1. dried amorphous SiO2 substrate with exposed, strained silicon sites and 1.4 × 10¹⁴ free OH groups per cm², C atom (bonded to 2 H and 2 C; C-C 1.51 to 1.52 Å) of intact adsorbed (benzene)(1,3-cyclohexadiene)ruthenium, coverage 0.69 per nm²: r²SCAN on r²SCAN+rVV10 geometries (remark: one small patch, and a learned potential made the glass; the surface is metastable, as it has a lower form) Q_Bader of C (ground state) 0.07 e, net Bader charge of the core-ionized carbon atom, core-hole charge included -1.06 e, screening electrons gained by the adsorbate with the core hole (Bader count, which overstates charge transfer) 0.09